{"compound": "monoclinic chromium(III) sulphate", "space_group": "P21/c", "method": "r2SCAN+U", "hole mass (at 17° from a) [m_e]": 22, "hole mass (along b) [m_e]": 37, "hole mass (at 17° from the normal to the ab plane) [m_e]": 38}